Calculated properties

Within r2SCAN meta-GGA, hexagonal Sc10Sn3Sb3 in P-62m, hexagonal is found to have an electrons per atom (filled shells, Sc 3d) of 1.9, a band centre from the Fermi level (filled shells, Sc 3d) of -1.60 eV, an electrons per atom (filled shells, Sn 5s) of 1.4, a band centre from the Fermi level (filled shells, Sn 5s) of -7.84 eV, an electrons per atom (filled shells, Sn 5p) of 3.4 and a band centre from the Fermi level (filled shells, Sn 5p) of -2.48 eV.

Within r2SCAN meta-GGA, tetragonal LiHfAu in P4/nmm, tetragonal is found to have an electrons per atom (filled shells, Hf 5d) of 3.1, a band centre from the Fermi level (filled shells, Hf 5d) of -2.13 eV, an electrons per atom (filled shells, Au 5d) of 9.6 and a band centre from the Fermi level (filled shells, Au 5d) of -5.24 eV.

orthorhombic Sc5MnIr6 in Immm, orthorhombic was studied in r2SCAN meta-GGA, where its electrons per atom (filled shells, Sc 3d) equals 1.9, its band centre from the Fermi level (filled shells, Sc 3d) equals -2.87 eV, its electrons per atom (filled shells, Mn 3d) equals 5.5, its band centre from the Fermi level (filled shells, Mn 3d) equals -2.89 eV, its electrons per atom (filled shells, Ir 5d) equals 8.1 and its band centre from the Fermi level (filled shells, Ir 5d) equals -2.88 eV.

Within r2SCAN meta-GGA, monoclinic Cu3Sn4 in C2/m, monoclinic is found to have an electrons per atom (filled shells, Cu 3d) of 9.7, a band centre from the Fermi level (filled shells, Cu 3d) of -3.64 eV, an electrons per atom (filled shells, Sn 5s) of 1.6, a band centre from the Fermi level (filled shells, Sn 5s) of -7.16 eV, an electrons per atom (filled shells, Sn 5p) of 2.7 and a band centre from the Fermi level (filled shells, Sn 5p) of -3.57 eV.

trigonal La2Pd3AuSn2 in P3m1, trigonal was studied in r2SCAN meta-GGA, where its electrons per atom (filled shells, Au 5d) equals 9.6, its band centre from the Fermi level (filled shells, Au 5d) equals -4.84 eV, its electrons per atom (filled shells, Sn 5s) equals 1.4, its band centre from the Fermi level (filled shells, Sn 5s) equals -7.69 eV, its electrons per atom (filled shells, Sn 5p) equals 2.8 and its band centre from the Fermi level (filled shells, Sn 5p) equals -2.66 eV.

Within r2SCAN+U, trigonal CoFeSbO6 in P-31c, trigonal is found to have an electrons per atom (filled shells, Sb 5p) of 1.0, a band centre from the valence band top (filled shells, Sb 5p) of -4.91 eV, an electrons per atom (filled shells, O 2p) of 5.0 and a band centre from the valence band top (filled shells, O 2p) of -2.94 eV.

Within r2SCAN meta-GGA, monoclinic Rb2H2P2O6·2H2O in P21/c, monoclinic is found to have an electrons per atom (filled shells, O 2p) of 5.0 and a band centre from the valence band top (filled shells, O 2p) of -2.99 eV.

Within r2SCAN meta-GGA, Hf3CoGa3Ge2 in P-62m is found to have an electrons per atom (filled shells, Hf 5d) of 3.2, a band centre from the Fermi level (filled shells, Hf 5d) of -2.97 eV, an electrons per atom (filled shells, Co 3d) of 7.9, a band centre from the Fermi level (filled shells, Co 3d) of -2.41 eV, an electrons per atom (filled shells, Ga 4s) of 1.0 and a band centre from the Fermi level (filled shells, Ga 4s) of -7.69 eV.